Simulation summary

According to r2SCAN, Co3Fe2TiO8 (R-3m) has a magnetic moment of 0.1 μB/atom.

At the r2SCAN level, LiMnGaAs2 (P-4m2) shows a largest atomic moment of 4.14 μB, a magnetisation of 0.00 T and a lead of parallel spins over the best other order of -124.1 meV per magnetic atom.